* adsorbate-free anatase TiO2(101), ordered monolayer of the phosphonic acid C11H26NO3P (R-PO(OH)2 → RPO3H* + H*, R = 11-aminoundecyl, H* on a surface anion): rev-vdW-DF2 (remark: this kind of calculation missed its lab check; at one density or more, protons moved, so the layer isn't quite the equation's product) packing density with the lowest energy per molecule among 2.58, 3.45 and 5.17 2.58 molecules/nm²
* uncoated RuAl(110) substrate, ordered monolayer of the thiol C11H24OS (R-SH → RS* + ½ H2, R = 11-hydroxyundecyl): r2SCAN+rVV10 on rev-vdW-DF2 geometries (remark: this kind of calculation missed its lab check; r2SCAN+rVV10's magnetism here may be an artefact) packing density with the lowest energy per molecule among 3.19, 3.99 and 5.32 3.99 molecules/nm²
* uncoated MgO(100) substrate, ordered monolayer of the thiol C8H18S (R-SH → RS* + H*, R = octyl, H* on a surface anion): BEEF-vdW on rev-vdW-DF2 geometries (remark: this kind of calculation missed its lab check; at one density or more, protons moved, so the layer isn't quite the equation's product) packing density with the lowest energy per molecule among 3.25, 3.79 and 4.55 3.79 molecules/nm²
* bare Al(111) surface, ordered monolayer of the alkyne C10H18 (R-C≡CH → RCC* + ½ H2, R = octyl): optB88-vdW on rev-vdW-DF2 geometries (remark: this kind of calculation missed its lab check) packing density with the lowest energy per molecule among 3.63, 4.15 and 4.84 4.15 molecules/nm²
* bare Ag(111) surface, ordered monolayer of the phosphonic acid C6H2F5O3P (R-PO(OH)2 → RPO3H* + ½ H2, R = pentafluorophenyl): rev-vdW-DF2 (remark: this kind of calculation missed its lab check) packing density with the lowest energy per molecule among 2.78, 3.47 and 3.97 3.97 molecules/nm²
* HfO2(-111) (monoclinic, clean surface), ordered monolayer of the carboxylic acid C7H5F9O2 (R-COOH → RCOO* + H*, R = 1H,1H,2H,2H-perfluorohexyl, H* on a surface anion): BEEF-vdW on rev-vdW-DF2 geometries (remark: this kind of calculation missed its lab check) packing density with the lower energy per molecule (2.29 vs. 3.44) 2.29 molecules/nm²